Computed values

Calculations on an O atom (bonded to H and C, and to Zn of the surface; donating an H bond to O) of intact adsorbed EtOH on fluorinated hexagonal (wurtzite) ZnO(10$\bar{1}$0) with a surface F density of 11.9 nm⁻² (at a coverage of 0.75/nm²) with r²SCAN+rVV10 (remark: the surface is metastable, as it has a lower form) yield a length of the O–H bond of 1.00 Å, a length of the O–C bond of 1.45 Å, a bond length between adsorbate O and surface Zn of 2.01 Å, a donated H-bond length (H···O) of 1.63 Å and a vertical position with respect to the top non-H surface atom prior to adsorption of 0.0 Å.
With r²SCAN+rVV10, we obtain for a surface O atom (bonded to H and Zr, and to C of the adsorbate; 0.8 Å above the adsorbate-free surface's top heavy atom) beside intact adsorbed butanal on hydroxylated monoclinic ZrO2(-111), with 4.5 bridging OH per nm² (coverage 0.75 per nm²) (remark: a bond of the surface opens) a length of the O–H bond of 0.97 Å, a length of the O–Zr bond of 2.31 Å and a d(O–C_ads) of 1.49 Å.